First-principles data

Na₃UGe₂Se₆ (C2/m, No. 12) by r²SCAN+rVV10 => energy of formation -1.02 eV per atom